First-principles data

Q: What does PBEsol+DMFT give for substitutional vanadium on the zinc site in ilmenite-type zinc metatitanate (R3̄, No. 148) (25% V-doped)?
A: The largest long-lived d-shell local moment in the paramagnetic state is 2.900 Bohr magnetons and the max. instantaneous d moment is 3.002 Bohr magnetons.